Formula  Space group  System  Theory  Result
K2GeClBr3  Immm  -  rev-vdW-DF2  heat of formation -1.53 eV per atom
Nb5Ga  P2/m  uniaxial [100] strain of -1.5%  DFT-r2SCAN  volume 17.4 Å³/atom
BaIn2  P63/mmc  -  DFT-PBEsol  bulk elastic modulus 36 GPa
Hf3TaAs  Pm-3m  -  SOGGA  volume 22.5 Å³/atom
cuprite copper(I) oxide  -  uniaxial [110] strain of -1.5%  DFT-r2SCAN  strain-induced change in total energy 0.186 meV per atom; longitudinal stress in uniaxial tension (+) or compression (−) -0.308 GPa
MgScRuCu  F-43m  -  DFT-PBEsol  second-order elastic constant C44 65.20 GPa; direction-averaged ωp 2.993 eV; direction-averaged resistivity scaling figure of merit (ρ0λ) 27.91 10⁻¹⁶ Ω m²; VRH Poisson's ratio 0.343; longitudinal sound velocity vl (polycrystalline) 5.194 km s⁻¹; aggregate shear-wave velocity VS 2.538 km s⁻¹
LiReCl6  C2/m  -  rVV10  DOS within ~0.2 eV of EF 0.509 states/eV per atom; electron spin polarization in an energy window around EF 99.98 %; VRH shear modulus G 9.75 GPa; Hill-averaged Young's modulus 24.97 GPa; VRH Poisson's ratio 0.281
K2MgZnSTe2  Cm  -  DFT-HSE06  theoretical minimum direct energy gap 3.030 eV